Simulation summary

r2SCAN meta-GGA run on LaZnAl2Si [I4mm], neutral La vacancy, 25-atom cell finished: near-Fermi-level density of states (DOS, window half-width ≈ 0.4 eV) = 0.391 states/eV per atom
r2SCAN+rVV10 run on Mn₂Co₂₁B₆ [Fm3̄m, cubic], C dopant on a B site, sublattice concentration 1/6 finished: near-Fermi-level density of states (DOS, window half-width ≈ 0.4 eV) = 0.904 states/eV per atom, degree of spin polarisation around E_F = -53.65 %, total magnetic moment per cell = 36.72 μ_B, largest local magnetic moment (spin contribution) = 3.590 μ_B
HSEsol run on L12 trinickel silicide finished: near-Fermi-level density of states (DOS, window half-width ≈ 0.4 eV) = 0.395 states/eV per atom
r2SCAN meta-GGA run on Ir₂Ni [Pnma, orthorhombic] finished: near-Fermi-level density of states (DOS, window half-width ≈ 0.4 eV) = 1.288 states/eV per atom
r2SCAN meta-GGA run on BaTiRhP₂ [I4̄m2, tetragonal] finished: near-Fermi-level density of states (DOS, window half-width ≈ 0.4 eV) = 0.435 states/eV per atom
MGGAC run on Sc₂MnPd₉ [P4/mmm, tetragonal] finished: near-Fermi-level density of states (DOS, window half-width ≈ 0.4 eV) = 0.688 states/eV per atom, degree of spin polarisation around E_F = -4.67 %, largest local magnetic moment (spin contribution) = 4.238 μ_B
WC run on Sr₄MoVO₈ [Cmmm, orthorhombic], neutral vacancy on the O sublattice (next to 1 V), supercell of 28 atoms finished: near-Fermi-level density of states (DOS, window half-width ≈ 0.4 eV) = 0.380 states/eV per atom, degree of spin polarisation around E_F = 11.01 %, total magnetic moment per cell = 4.04 μ_B, largest local magnetic moment (spin contribution) = 1.209 μ_B
OFR2 run on Ta₈CrMo₁₁C₈N₁₂ [P3m1, trigonal] finished: near-Fermi-level density of states (DOS, window half-width ≈ 0.4 eV) = 0.246 states/eV per atom
HSE06 hybrid DFT run on In₄BiTe₃ [I4/mmm, tetragonal], neutral vacancy on the Te sublattice (site 2 of 2), supercell of 32 atoms finished: near-Fermi-level density of states (DOS, window half-width ≈ 0.4 eV) = 0.323 states/eV per atom
r2SCAN+SOC run on HfRuSi [Pnma, orthorhombic] finished: near-Fermi-level density of states (DOS, window half-width ≈ 0.4 eV) = 0.367 states/eV per atom
r2SCAN meta-GGA run on UMoN4 [P4/mmm] finished: near-Fermi-level density of states (DOS, window half-width ≈ 0.4 eV) = 0.515 states/eV per atom, max. Γ phonon freq. (computed cell) = 725.1 cm^-1
HSE06 hybrid DFT run on PdNi₂Ge₂Si [P4mm, tetragonal] finished: near-Fermi-level density of states (DOS, window half-width ≈ 0.4 eV) = 0.316 states/eV per atom, Voigt–Reuss–Hill shear modulus = 47.30 GPa, modulus of elasticity (Hill average) = 128.0 GPa, single-crystal elastic constant C11 = 183.7 GPa, single-crystal elastic constant C12 = 102.3 GPa, single-crystal elastic constant C13 = 123.0 GPa
DFT-LDA run on Sr₂Cu₃InGe₄ [P4̄m2, tetragonal], Ga dopant on an In site, sublattice concentration 1/4 finished: near-Fermi-level density of states (DOS, window half-width ≈ 0.4 eV) = 0.323 states/eV per atom
HISS run on Ba2Au4AlGe3 [P-4m2] finished: near-Fermi-level density of states (DOS, window half-width ≈ 0.4 eV) = 0.355 states/eV per atom
r2SCAN meta-GGA run on Sc₃Sn₃Si₂ [P6̄2m, hexagonal] finished: near-Fermi-level density of states (DOS, window half-width ≈ 0.4 eV) = 0.544 states/eV per atom
r2SCAN+rVV10 run on L12 AuCu₃, Pt dopant on an Au site, sublattice concentration 1/8 finished: near-Fermi-level density of states (DOS, window half-width ≈ 0.4 eV) = 0.264 states/eV per atom
HSE06 hybrid DFT run on Zr₇C₃N₄ [C2/m, monoclinic], S dopant on a N site (site 1 of 2), sublattice concentration 1/12 finished: near-Fermi-level density of states (DOS, window half-width ≈ 0.4 eV) = 0.218 states/eV per atom
vdW-DF3-opt2 run on CaY₂ZrP₄ [P2/m, monoclinic], Ti dopant on an Y site (site 2 of 2), sublattice concentration 1/8 finished: near-Fermi-level density of states (DOS, window half-width ≈ 0.4 eV) = 0.186 states/eV per atom
HSE06 hybrid DFT run on Nb₅Pd₄As₄ [I4/m, tetragonal] finished: near-Fermi-level density of states (DOS, window half-width ≈ 0.4 eV) = 0.340 states/eV per atom
r2SCAN+SOC run on LaPt₄Au₈ [I4/mmm, tetragonal], Ag dopant on a Pt site, doped with 25% silver finished: near-Fermi-level density of states (DOS, window half-width ≈ 0.4 eV) = 0.332 states/eV per atom
r2SCAN meta-GGA run on Au₁₂CuIn₃ [Amm2, orthorhombic] finished: near-Fermi-level density of states (DOS, window half-width ≈ 0.4 eV) = 0.294 states/eV per atom
r2SCAN meta-GGA run on ScMnFe₄ [F4̄3m, cubic] finished: near-Fermi-level density of states (DOS, window half-width ≈ 0.4 eV) = 1.116 states/eV per atom, degree of spin polarisation around E_F = -60.45 %, largest local magnetic moment (spin contribution) = 3.848 μ_B
DFT-LDA run on TiAl₂ [I4₁/amd, tetragonal] finished: near-Fermi-level density of states (DOS, window half-width ≈ 0.4 eV) = 0.450 states/eV per atom
GGA-PBEsol run on RhCu₂Al₃ [P4/mmm, tetragonal], Pb dopant on an Al site (next to 6 Al, 4 Cu and 4 Rh), sublattice concentration 1/12 finished: near-Fermi-level density of states (DOS, window half-width ≈ 0.4 eV) = 0.350 states/eV per atom